First-principles data

r2SCAN predicts that monoclinic HfSi₅N₈ (space group Pm) (remark: doubtful: it includes the strain energy of another functional's geometry) has a formation energy of -1.2 eV atom⁻¹.